Computed values

- Ag1 Hf4 Pt1 (P4/mmm): r²SCAN per-atom electron population of the occupied Hf(5d) states 3.0, centroid of the occupied Hf 5d PDOS (E_F = 0) -1.95 eV, per-atom electron population of the occupied Pt(5d) states 8.9, centroid of the occupied Pt 5d PDOS (E_F = 0) -4.22 eV, per-atom electron population of the occupied Ag(4d) states 9.7, centroid of the occupied Ag 4d PDOS (E_F = 0) -5.46 eV
- TiTa3In2C2 (P3m1): r²SCAN DOS at E_F with SOC 0.38 per eV per atom
- In3 Ir2 Ni1 Y3 (P-62m): r²SCAN V/N 20.6 Å3/atom
- Y2PdGeSi (C2/m): r²SCAN per-atom electron population of the occupied Y(4d) states 2.1, centroid of the occupied Y 4d PDOS (E_F = 0) -2.32 eV, per-atom electron population of the occupied Pd(4d) states 9.2, centroid of the occupied Pd 4d PDOS (E_F = 0) -3.66 eV, per-atom electron population of the occupied Ge(4s) states 1.3, centroid of the occupied Ge 4s PDOS (E_F = 0) -8.75 eV
- Pd1 Rh1 Ta2 (I4/mmm): r²SCAN electric field gradient V_zz at Pd -0.83 ×10²¹ V/m², EFG asymmetry (Pd) 0.00, magnitude of C_Q(Pd) 13.3 MHz, maximum palladium nuclear quadrupole resonance (NQR) frequency 3.98 MHz
- HfZrFeNi (F-43m): r²SCAN theoretical electronic band gap 0.00 eV
- F6 N1 S2 Sb1 (C2/m): r2SCAN+SOC hole-band spin splitting 0.00 meV, valence-band spin-splitting coefficient α 0.00 eV Å, magnitude of the conduction-band spin splitting 0.00 meV, spin-splitting parameter α of the conduction band 0.00 eV Å
- NpI3Br (Cmcm): r2SCAN+rVV10 NN Np–Br separation 2.65 Å, NN Np–I separation 2.90 Å
- In1 Mg3 Pt2 (Fd-3m): r²SCAN electronic density of states at the Fermi level N(E_F) 0.40 per eV per atom
- As6 Si2 Sr5 (Pbam): r2SCAN+SOC hole-band spin splitting 0.00 meV, valence-band spin-splitting coefficient α 0.00 eV Å, magnitude of the conduction-band spin splitting 0.00 meV, spin-splitting parameter α of the conduction band 0.00 eV Å
- Co1 Pd1 Si2 Y1 (I-4m2): r²SCAN magnetic moment per atom 0.00 μB/atom
- Fe4 Ga1 Pt5 (P4/mmm): r²SCAN d ln μ/d ln V of the magnetic moment μ 0.37, bulk modulus of elasticity 214 GPa
- Au1 Ni1 Zn1 (Cm): r²SCAN average interband ε₂ between 800 and 2500 nm 32
- SrAlSn3 (I4mm): r²SCAN electronic density of states at the Fermi level N(E_F) 0.32 per eV per atom
- Li3Tc2O6 (C2/m): r²SCAN effective mass of electrons 2.10 m_e
- Bi1 Eu2 H1 (P4/nmm): r2SCAN+rVV10 V/N 25.4 Å3/atom
- Rb3NdAc2O6 (C2/m): r²SCAN (remark: 4f levels left out) theoretical electronic band gap 3.70 eV
- VRuIr2 (P4/mmm): r²SCAN resistivity–mean free path product along the worst axis 7.95 ×10⁻¹⁶ Ω m²
- K4Y3NpS8 (R-3m): r2SCAN+rVV10 magnetic moment per atom 0.25 μB/atom
- Cd1 Cu2 Ge1 S3 Te1 (Cm): r²SCAN C11 118 GPa, C12 36.3 GPa, C13 55.2 GPa, C22 111 GPa, C23 59.2 GPa, C33 86.8 GPa
- As1 Br1 Na6 O5 (F-43m): r²SCAN per-atom electron population of the occupied Br(4p) states 5.7, barycentre of the filled part of the Br 4p band referenced to the valence band edge E_v -2.31 eV
- Ir8 V1 (I4/mmm): r²SCAN compression modulus 363 GPa
- C2 N1 V8 (C2/m): r²SCAN ⟨V_Bader⟩(V) 11.6 Å3, ⟨V_Bader⟩(C) 11.1 Å3, ⟨V_Bader⟩(N) 9.4 Å3
- La3 Zr1 (I4/mmm): r²SCAN formation enthalpy 0.16 eV atom⁻¹